hydroxylated monoclinic HfO2(-111), with 2.3 terminal OH, 2.3 bridging OH and 2.3 H2O per nm², O atom (bonded to Mo) of intact adsorbed MoO2Cl2, coverage 0.76 per nm²; PBEsol ΔSCF on r²SCAN+rVV10 geometries (remark: not checked against measurements; a bond of the surface opens); O 1s XPS chemical shift referenced to the O atom bonded to Mo in the free MoO2Cl2 molecule -2.49 eV
periclase (MgO), Cu at the Mg position, charge 0, spin 1/2, about D4h symmetry, nucleus: Cu with 6 O at 2.03 to 2.16 Å, part of the defect and with the most spin; HSE06 (remark: transition-metal guests' couplings missed their lab check; the orbital term is left out, and may be large); ⁶³Cu anisotropic hyperfine constant b (A∥ = a + 2b) 300 MHz
cubic Y2O3, Si at the Y position paired with Ge at the Y position, charge +1, spin 1/2, on the Y site with 6 O at a mean 2.28 Å and the Y site with 6 O at a mean 2.28 Å, about C1 symmetry, nucleus: O with 1 Ge at 1.89 Å and 3 Y at 2.37 to 2.47 Å, 1.89 Å from the atom with the most spin; r²SCAN on HSE06 geometries (remark: this charge is never the stable one); oxygen-17 quadrupole coupling constant (QCC) -4.93 MHz; N↑ − N↓ in the atom's Voronoi cell 0.106 electrons
H/Ge(111) at a coverage of one H on every top-layer Ge atom, etch step (*Ge)2GeF2 + HCl(g) → (*Ge)GeClF2 + *GeH (HCl breaking the Ge-Ge back bond; once the site has reacted with 1 HF), lateral cell size: 1.25 nm²; transition-state theory on r²SCAN+rVV10 (remark: this method missed its lab check on barriers); log base 10 of the number of barrier crossings per second per open site from the gas at 25 °C and 1 Torr -18.1; log base 10 of the number of barrier crossings per second per open site from the gas at 250 °C and 1 Torr -9.1; log base 10 of the number of barrier crossings per second per open site from the gas at 600 °C and 1 Torr -4.2; log10 of the rate constant in s⁻¹ for passage from the adsorbed state through the TS at 25 °C -13.3; log10 of the rate constant in s⁻¹ for passage from the adsorbed state through the TS at 250 °C -2.4; log10 of the rate constant in s⁻¹ for passage from the adsorbed state through the TS at 600 °C 3.4
short-circuited capacitor of tetragonal P4mm PbTiO3(001) with Ru-terminated RuAl(001) electrodes, 16 cation planes thick, ending in TiO2 below and PbO above, CsCl-type RuAl strained to fit the film, abrupt single-domain model, polarized toward the top interface; LDA on r²SCAN+rVV10 geometries (remark: the same calculation in HSE06 missed its lab check; the electrode is strained by up to 8.0%); n-type SBH (polarization away from the interface) 0.54 eV; electron barrier height for polarization directed toward the interface 0.34 eV; hole Schottky barrier height with polarization pointing away from the interface 1.10 eV; hole SBH at the interface on the head side of the polarization vector 1.29 eV
Si (001) 2x1 (clean surface), reaction SiHCl3(g) → SiCl3* + H* (dissociative adsorption) at facing atoms of two dimer rows (bare Si and bare Si), computational cell spanning 2.36 nm^2; rev-vdW-DF2//r²SCAN+rVV10 (remark: r2SCAN+rVV10 missed its lab check on barriers; a bare dimer is flat rather than buckled in some state; a spin crossing wasn't calculated); E_a (from the adsorbed state) 0.87 eV; energy of the activated complex with the isolated reactants taken as zero 0.41 eV; activation barrier for the reverse reaction 2.28 eV; overall activation energy (maximum energy increase from any state to any later state) 0.87 eV
hexagonal La2O3, C at the O position, overall spin moment 2 μB when the defect charge is 0, 1 μB when it is -1; DD-r²SCAN (remark: the host also self-traps holes; such values missed their lab check); PL band width W(0 K) for hole capture by the -1 state 0.41 eV
the aqueous cleavage of the Si-O bond of Si(OH)-O at a corner of the cube Si8O12, whose other corners bear H (a cluster model of SiO2) by water (helped by H3PO4), 3 further explicit waters, etchant at 1 mol/L, associative path; r²SCAN-D4/SMD//B3LYP-D4 (remark: this method missed its lab check; the change with temperature is unreliable); base-10 logarithm of the per-bond Eyring rate in s⁻¹ at 80 °C and an etchant concentration of 1 mol L⁻¹ -1.5; base-10 logarithm of the per-bond Eyring rate in s⁻¹ at 160 °C and an etchant concentration of 1 mol L⁻¹ -0.9
a-InGaZnO (In:Ga:Zn = 5:1:6), In atom (bonded to 5 O; 3.05 Å from the defect) at interstitial H (charge -1; as a hydroxyl; nearest metals Zn at 2.4 Å, In at 2.4 Å, Zn at 2.4 Å, In at 2.5 Å and Zn at 2.9 Å); HSE06 on r²SCAN geometries (remark: such values missed their lab check, which had only other elements; a learned potential made the glass; the structure isn't a minimum in HSE06; it may ionize in a larger cell; metals trap two of the electrons, and in HSE06 such forms are almost never as stable as charge +1); C_Q(¹¹⁵In) 217 MHz
HfB2 in P6/mmm, #191, Nb diffusion by exchange with a vacancy, at a Hf lattice site with a paired Hf vacancy, rich limits bounded by the pure elements or by spontaneously forming vacancies, no competing compounds included; r2SCAN (remark: this method missed its lab check; may not be converged with the cell's size; diffusion in real samples may be far faster); diffusion activation energy at the equilibrium vacancy concentration under Hf-rich conditions 11.37 eV; diffusion activation energy at the equilibrium vacancy concentration under B-rich conditions 8.16 eV
zinc-blende ZnS(110), with one H2S for each top Zn, a third of them split into SH and H, band of the antisymmetric C-H stretch of CH3 bonded to Si (6 modes per cell) at the reacting site after the step S-H* + SiMe3(NMe2) → S-SiMe3* + HNMe2, 1.2 nm² cell; PBEsol (remark: the product may have lower forms); average length of the stretching bonds 1.104 Å
BAs in F-43m, #216, interstitial Be at the core of the 90° Shockley partial dislocation with As core atoms, Burgers vector 1/6⟨112⟩, line along ⟨110⟩, glide plane (111), core structure: glide set, with the double-period reconstruction, one defect per 13.5 Å of line; r2SCAN (remark: not checked against measurements); bulk defect level (+2/+1) above E_v 0.86 eV; bulk defect level (+1/0) above E_v 1.22 eV
Cu in Fm-3m, #225, randomly distributed substitutional Cl on Cu sites, c = 5.8/100 per lattice site; PBEsol; shortest Cl–Cl distance 2.84 Å; shortest Cl–Cu distance 2.28 Å; shortest Cu–Cu distance 2.31 Å
a-InGaZnO (In:Ga:Zn = 10:1:1), H atom (neighbours Zn at 1.78 Å (which has 5 O), In at 1.92 Å (6 O); nearest O at 2.50 and 2.57 Å) at interstitial H (charge -1; as H on metal; nearest metals Zn at 1.8 Å, In at 1.9 Å, In at 2.9 Å, In at 3.3 Å and In at 3.4 Å); r2SCAN (remark: such values missed their lab check, which had only other elements; a learned potential made the glass; the structure isn't a minimum in HSE06; usually not the lowest form at this charge); ²H quadrupole coupling constant C_Q 0.038 MHz; asymmetry parameter of the nuclear quadrupole interaction 0.56
Ta2N in P-31m, #162, Ga at the Ta position; PBEsol on r²SCAN geometries (remark: not checked against measurements); heat of solution of gallium (references: bulk Ga and bulk Ta) 2.44 eV
second saddle point along the reaction path for Sn–O bond rupture by H3PO4 in water-solvated Sn(OH)3-OSn(OH)3 (cluster model for SnO2), 3 further explicit waters, etchant at 1 mol/L, a path on which the metal first binds the new group; at this point: Sn-O breaks; ωB97M-V/SMD//B3LYP-D4; q_IAO(central Sn) 2.00 e; partial charge on the leaving oxygen from intrinsic atomic orbital analysis -0.86 e